monoclinic SrAgSbSe3 (No. 11)
functional: r2SCAN+rVV10
B/G: 2.09
longitudinal wave speed c_L: 3.48 km/s
transverse speed of sound: 1.88 km/s
Debye velocity: 2.10 km/s
θ_D: 211 K
theoretical minimum κ_L: 0.46 W/mK

tetragonal In4PbBi3 (No. 140)
functional: r2SCAN+rVV10
average atomic basin volume of indium from Bader analysis: 26.4 Å3
average atomic basin volume of lead from Bader analysis: 27.4 Å3
average atomic basin volume of bismuth from Bader analysis: 33.2 Å3